Zn_Al at the Σ3 (111)[1-10] STGB in CsCl-type IrAl, one segregated atom for every 0.62 nm² of boundary
functional: RPBE
remark: not checked against measurements; the fracture surfaces are metastable
Rice-Wang change in the work of separation per solute atom (negative if embrittling) (solute at its most stable site on either fracture surface): -0.08 eV

Ni-segregated Ru(0001)/TiN(001) coincidence interface, areal solute density 1/1.01 nm⁻², commensurate 16:11 surface cells, θ = 4.3°, ε(TiN) = 3.1%, -0.2%
functional: GGA-PBEsol
remark: the same calculation in r2SCAN missed its lab check; an idealized interface, with no sites tried inside the TiN
Rice-Wang change in the work of separation per solute atom (negative if embrittling) (solute on the Ru fracture surface): 0.77 eV

RuAl (CsCl prototype), Σ5 (210)[001] symmetric tilt GB, Mn on Ru site, one segregated atom for every 1.19 nm² of boundary
functional: GGA-PBEsol
remark: not checked against measurements
Rice-Wang change in the work of separation per solute atom (negative if embrittling) (solute at its most stable site on either fracture surface): -0.19 eV

interfacial fluorine interstitial in coincidence-matched RuAl(110)/Ti(0001), solute coverage 1 atom per 1.26 nm², 10:18 coincidence cell, 5.3° rotation, Ti strained -2.2% and -4.2%
functional: RPBE
remark: the same calculation in r2SCAN missed its lab check; an idealized interface, with no sites tried inside the Ti; a lower, rearranged form isn't counted; the conductor would break within itself first
Rice-Wang change in the work of separation per solute atom (negative if embrittling) (solute on the Ti fracture surface): -2.57 eV

substitutional Cu on the Co site at the Σ3 (112)[1-10] symmetric tilt grain boundary in CoSi₂ (fluorite structure), one segregated atom for every 1.04 nm² of boundary
functional: RPBE
remark: not checked against measurements; the fracture surfaces are metastable
Rice-Wang change in the work of separation per solute atom (negative if embrittling) (solute at its most stable site on either fracture surface): -1.08 eV

titanium on Al sites in the RuAl(110) / N-terminated TiN(111) coincidence interface, areal solute density 1/1.64 nm⁻², commensurate 13:21 surface cells, θ = 11.3°, ε(TiN) = 1.7%, -1.2%
functional: r²SCAN
remark: this method missed its lab check; an idealized interface, with no sites tried inside the TiN; the host has moments that may be an artifact; may not be fully relaxed
Rice-Wang change in the work of separation per solute atom (negative if embrittling) (solute on the RuAl fracture surface): 0.75 eV
change in the work of separation per area (solute on the RuAl fracture surface): 0.07 J/m²

interstitial N at the coincidence interface of tetragonal MoSi2(110) with β-Si3N4(0001), areal solute density 1/0.53 nm⁻², commensurate 3:1 surface cells, θ = 29.9°, ε(Si₃N₄) = 3.1%, 2.8%
functional: r²SCAN
remark: this method missed its lab check; an idealized interface, with no sites tried inside the Si3N4; the fracture surfaces are metastable
Rice-Wang change in the work of separation per solute atom (negative if embrittling) (solute on the MoSi2 fracture surface): 0.10 eV
change in the work of separation per area (solute on the MoSi2 fracture surface): 0.03 J/m²

Cr at the Σ17 (530)[001] symmetric tilt grain boundary in bcc Mo, one solute atom per 0.87 nm²
functional: RPBE
remark: only its sign in r2SCAN was checked against measurements
Rice-Wang change in the work of separation per solute atom (negative if embrittling) (solute at its most stable site on either fracture surface): 0.00 eV

Mg at the coincidence interface of Cu(111) with Ta-terminated rock-salt TaN(111), one solute atom per 0.72 nm², matched at 13:9 surface cells, rotated by 13.9°, TaN strained by -2.3% and -2.3%
functional: GGA-PBEsol
remark: the same calculation in r2SCAN missed its lab check; an idealized interface, with no sites tried inside the TaN; the partner has distorted; the conductor would break within itself first
Rice-Wang change in the work of separation per solute atom (negative if embrittling) (solute on the Cu fracture surface): -0.49 eV

interstitial B at the Si-terminated NiSi₂(111)/N-terminated TiN(111) coincidence interface, areal solute density 1/0.88 nm⁻², commensurate 7:12 surface cells, θ = 10.9°, ε(TiN) = -2.8%, -2.8%
functional: GGA-PBEsol
remark: the same calculation in r2SCAN missed its lab check; an idealized interface, with no sites tried inside the TiN; the conductor would break within itself first; the fracture surfaces are metastable
Rice-Wang change in the work of separation per solute atom (negative if embrittling) (solute on the TiN fracture surface): -2.57 eV

Mg at the coincidence interface of Ru(0001) with bcc Ta(110), one solute atom per 0.76 nm², matched at 6:5 surface cells, rotated by 19.5°, Ta strained by 0.2% and -1.8%
functional: GGA-PBEsol
remark: the same calculation in r2SCAN missed its lab check; an idealized interface, with no sites tried inside the Ta; the conductor would break within itself first
Rice-Wang change in the work of separation per solute atom (negative if embrittling) (solute on the Ru fracture surface): -1.48 eV

substitutional Mn on a Ti site at the C54 TiSi₂(001)/bcc Ta(110) coincidence interface, 1.18 nm² of interface per impurity atom, 6:15 surface cell coincidence, in-plane misorientation 10.7°, Ta slab strained by 1.6% and 0.2%, a axis shortest and c axis longest
functional: GGA-PBEsol
remark: the same calculation in r2SCAN missed its lab check; an idealized interface, with no sites tried inside the Ta; the conductor would break within itself first
Rice-Wang change in the work of separation per solute atom (negative if embrittling) (solute on the TiSi2 fracture surface): 0.28 eV

W at the coincidence interface of Ru(0001) with β-Si₃N₄(0001), areal solute density 1/1.58 nm⁻², commensurate 25:3 surface cells, θ = 30°, ε(Si₃N₄) = 2.6%, 2.6%
functional: RPBE
remark: the same calculation in r2SCAN missed its lab check; an idealized interface, with no sites tried inside the Si3N4; the fracture surfaces are metastable; includes a transfer of charge that parted faces wouldn't have
Rice-Wang change in the work of separation per solute atom (negative if embrittling) (solute on the Si3N4 fracture surface): 2.64 eV

Ti_Ni substitutional defect at the (111) twin boundary in MnP-type NiSi, one segregated atom for every 1.14 nm² of boundary
functional: GGA-PBEsol
remark: not checked against measurements; may depend strongly on the coverage; the cut leaves faces that lie above the crystal's plain ones
Rice-Wang change in the work of separation per solute atom (negative if embrittling) (solute left where the cleavage finds it): 0.40 eV

fcc Cu symmetric tilt Σ5 (210)/[001] GB with Cr solute, one segregated atom for every 0.86 nm² of boundary
functional: RPBE
remark: only its sign in r2SCAN was checked against measurements
Rice-Wang change in the work of separation per solute atom (negative if embrittling) (solute at its most stable site on either fracture surface): 0.33 eV

interfacial P at coincident Cu(111)/w-AlN(0001) (Al-terminated), areal solute density 1/0.72 nm⁻², commensurate 13:9 surface cells, θ = 13.9°, ε(AlN) = -2.2%, -2.2%
functional: r²SCAN
remark: this method missed its lab check; an idealized interface, with no sites tried inside the AlN; the conductor would break within itself first; includes a transfer of charge that parted faces wouldn't have
Rice-Wang change in the work of separation per solute atom (negative if embrittling) (solute on the AlN fracture surface): -1.56 eV
change in the work of separation per area (solute on the AlN fracture surface): -0.35 J/m²